DFT results

ordered InCl$_{0.6}$I$_{0.4}$(100) slab in #12, 12.7 Å film by WC (remark: doubtful: it includes the strain energy of another functional's geometry) → specific surface energy 0.06 J/m2
MoV$_{4}$(0001) slab in #166, 13.0 Å film by HSE12s (remark: doubtful: it includes the strain energy of another functional's geometry) → specific surface energy 3.18 J/m2
Bi$_{2}$In$_{8}$Au(100) slab in #12, 8.5 Å film by DFT (PBEsol) → specific surface energy 0.39 J/m2
LaScP in I4/mmm, (100) surface, 4.2 Å film by r2SCAN meta-GGA → specific surface energy 1.01 J/m2
Zn2HfO4 in Pbam, (010) surface, 14.4 Å film by SevenNet-0 (machine-learned potential) → specific surface energy 0.39 J/m2
InSn in P-6m2, (11-20) surface, 19.4 Å film by HSE06 hybrid DFT (remark: doubtful: it includes the strain energy of another functional's geometry) → specific surface energy 0.44 J/m2
PdNb$_{2}$Si$_{2}$(100) slab in #127, 12.8 Å film by PET-MAD-S 1.6 (machine-learned potential) → specific surface energy 2.52 J/m2
ordered Rb$_{0.5}$K$_{2.5}$As(11-20) slab in #156, 14.4 Å film by PET-OMAD-S (machine-learned potential) → specific surface energy 0.23 J/m2
WTa$_{5}$(010) slab in #65, 13.9 Å film by EAM (force field) → specific surface energy 1.99 J/m2
InSnBi in I4mm, (100) surface, 9.0 Å film by r2SCAN+SOC (remark: doubtful: it includes the strain energy of another functional's geometry) → specific surface energy 0.32 J/m2
IrZrSi(100) slab in #62, 6.5 Å film by r2SCAN meta-GGA → specific surface energy 2.57 J/m2
RuMo$_{2}$Te$_{4}$(100) slab in #2, 13.8 Å film by DFT-LDA (remark: doubtful: it includes the strain energy of another functional's geometry) → specific surface energy 0.38 J/m2
Sc3Ir2Zn in P4/mmm, (101) surface, 9.1 Å film by r2SCAN+D3(BJ)-ATM → specific surface energy 2.39 J/m2
Sr4ZnIn in P4/mmm, (110) surface, 5.6 Å film by SOGGA (remark: doubtful: it includes the strain energy of another functional's geometry) → specific surface energy 0.50 J/m2
FeVTa$_{2}$(110) slab in #225, 10.8 Å film by MACE-MPA-0 (machine-learned potential) → specific surface energy 2.33 J/m2
Al$_{2}$V$_{5}$(100) slab in #12, 4.6 Å film by r2SCAN meta-GGA → specific surface energy 2.52 J/m2